{"compound": "spinel zinc indate", "space_group": "Fd-3m, #227", "method": "DFT (r2SCAN)", "electronic permittivity": 4.22, "lowest optical vibration at Γ [cm⁻¹]": 80, "highest vibration at Γ, with the longitudinal shift [cm⁻¹]": 595}
{"compound": "MgPbO3", "space_group": "R3c, #161", "method": "DFT (r2SCAN)", "electronic permittivity": 5.29, "lowest optical vibration at Γ [cm⁻¹]": 134, "highest vibration at Γ, with the longitudinal shift [cm⁻¹]": 613}
{"compound": "Al7GaLa8O24", "space_group": "Pm-3m, #221", "method": "hybrid DFT (HSE06)", "electronic permittivity": 4.25, "lowest optical vibration at Γ [cm⁻¹]": -142, "highest vibration at Γ, with the longitudinal shift [cm⁻¹]": 810}
{"compound": "AuAgBa4O6", "space_group": "Cmcm, #63", "method": "DFT (r2SCAN)", "electronic permittivity": 4.96, "lowest optical vibration at Γ [cm⁻¹]": 51, "highest vibration at Γ, with the longitudinal shift [cm⁻¹]": 607}
{"compound": "Sr2LaBiO6", "space_group": "P21/c", "method": "DFT (r2SCAN)", "electronic permittivity": 4.25, "lowest optical vibration at Γ [cm⁻¹]": 70, "highest vibration at Γ, with the longitudinal shift [cm⁻¹]": 623}
{"compound": "La4Ti3O12", "space_group": "R-3", "method": "hybrid DFT (HSE06)", "electronic permittivity": 5.04, "lowest optical vibration at Γ [cm⁻¹]": 83, "highest vibration at Γ, with the longitudinal shift [cm⁻¹]": 772}
{"compound": "CaY2O4", "space_group": "Fd-3m", "method": "DFT (r2SCAN)", "electronic permittivity": 3.47, "lowest optical vibration at Γ [cm⁻¹]": 94, "highest vibration at Γ, with the longitudinal shift [cm⁻¹]": 588}
{"compound": "brookite TiO2", "space_group": "Pbca", "experiment": "TiO2 (rutile, P42/mnm): electronic permittivity 7.33 (low temperature)", "method": "hybrid DFT (HSE06)", "electronic permittivity": 5.61, "lowest optical vibration at Γ [cm⁻¹]": 123, "highest vibration at Γ, with the longitudinal shift [cm⁻¹]": 893}
{"compound": "scandium carbodiimide (Sc2(CN2)3)", "space_group": "R-3c, #167", "method": "DFT (r2SCAN)", "electronic permittivity": 4.32, "lowest optical vibration at Γ [cm⁻¹]": 76, "highest vibration at Γ, with the longitudinal shift [cm⁻¹]": 2275}
{"compound": "lutetium orthosilicate (Lu2SiO5)", "space_group": "C2/c, #15", "method": "hybrid DFT (HSE06)", "electronic permittivity": 3.06, "lowest optical vibration at Γ [cm⁻¹]": 71, "highest vibration at Γ, with the longitudinal shift [cm⁻¹]": 1042}
{"compound": "TiGa4O8", "space_group": "C2/m, #12", "method": "DFT (r2SCAN)", "electronic permittivity": 4.10, "lowest optical vibration at Γ [cm⁻¹]": 65, "highest vibration at Γ, with the longitudinal shift [cm⁻¹]": 802}
{"compound": "quartz-type BAsO4", "space_group": "P3121", "method": "DFT (r2SCAN)", "electronic permittivity": 3.07, "lowest optical vibration at Γ [cm⁻¹]": 87, "highest vibration at Γ, with the longitudinal shift [cm⁻¹]": 1130}
{"compound": "wolframite-type gallium orthotantalate", "space_group": "P2/c, #13", "method": "hybrid DFT (HSE06)", "electronic permittivity": 4.35, "lowest optical vibration at Γ [cm⁻¹]": 117, "highest vibration at Γ, with the longitudinal shift [cm⁻¹]": 851}
{"compound": "Ho2TeS2", "space_group": "Immm, #71", "method": "DFT (r2SCAN)", "electronic permittivity": 6.21, "lowest optical vibration at Γ [cm⁻¹]": 39, "highest vibration at Γ, with the longitudinal shift [cm⁻¹]": 341}
{"compound": "Al5C3N", "space_group": "P63/mmc, #194", "method": "DFT (r2SCAN)", "electronic permittivity": 6.52, "lowest optical vibration at Γ [cm⁻¹]": 91, "highest vibration at Γ, with the longitudinal shift [cm⁻¹]": 893}
{"compound": "Ti3Sr2O8", "space_group": "C2/m, #12", "method": "DFT (r2SCAN)", "electronic permittivity": 4.35, "lowest optical vibration at Γ [cm⁻¹]": 50, "highest vibration at Γ, with the longitudinal shift [cm⁻¹]": 744}